First-principles data

orthorhombic AlSiP₃ in Pnma, #62 by MACE-MPA-0 (machine-learned potential) → E_f -0.27 eV atom⁻¹
tetragonal CuAg in P4/nmm, #129 by hybrid DFT (HSE06) (remark: doubtful: it includes the strain energy of another functional's geometry) → E_f 0.04 eV atom⁻¹
orthorhombic ZnAgSr₂ in Amm2, #38 by MS0 (remark: doubtful: it includes the strain energy of another functional's geometry) → E_f -0.25 eV atom⁻¹
tetragonal BiLuO₄ in I4₁/a, #88 by DFT-PBEsol → E_f -2.05 eV atom⁻¹
orthorhombic CuMg₂Ca₂Se₅ in Imm2, #44 by DFT (r2SCAN) → E_f -1.41 eV atom⁻¹
trigonal Sn₄CuAuNi₂ in P-3m1, #164 by r2SCAN+rVV10 (remark: doubtful: it includes the strain energy of another functional's geometry) → E_f -0.18 eV atom⁻¹
KAsF6 in C2/m by DFT (LDA) (remark: doubtful: it includes the strain energy of another functional's geometry) → E_f -2.49 eV atom⁻¹
Ta4Nb2MoWCo4 in Amm2 by r2SCAN+rVV10 → E_f -0.10 eV atom⁻¹
orthorhombic SnNi₅As₂ in Immm, #71 by MS-PBEl (remark: doubtful: it includes the strain energy of another functional's geometry) → E_f -0.27 eV atom⁻¹
monoclinic Sn₄AgMgBa₄ in Cm, #8 by OFR2 (remark: doubtful: it includes the strain energy of another functional's geometry) → E_f -0.65 eV atom⁻¹
cubic Ca₄H₃F₅ in P-43m, #215 by r2SCAN+rVV10 (remark: doubtful: it includes the strain energy of another functional's geometry) → E_f -2.93 eV atom⁻¹
orthorhombic PtIr₃B₈ in Fmm2, #42 by PET-OMAD-S (machine-learned potential) → E_f -0.07 eV atom⁻¹